Calculations on an In atom (with a share of the trapped electrons; neighbours O at 2.14, 2.21, 2.23 and 2.29 Å; nearest metal Zn at 2.57 Å; 1.68 Å from the defect) at an O vacancy (charge 0; the missing O was bonded to 3 In and 1 Zn; nearest metals In at 1.7 Å, Zn at 2.0 Å, In at 2.5 Å, In at 2.9 Å and In at 2.9 Å) in low-density amorphous InGaZnO₄ (5.53 g/cm³) with r2SCAN ΔSCF (remark: not checked against measurements; a learned potential made the glass) yield a core-level In 3d binding-energy shift (relative to its element's mean in the defect-free film) of -0.62 eV.